First-principles data

DD-PBE0 on HSE06 geometries gives tin substituting for gallium next to an arsenic-site vacancy in gallium arsenide (+1 charge state, S = 1/2, symmetry close to Cs) (remark: this charge is never the stable one) a total spin-up minus spin-down population of the As atoms of 0.37 electrons, a total spin-up minus spin-down population of the Ga atoms of 0.54 electrons and a total spin-up minus spin-down population of the Sn atoms of 0.09 electrons.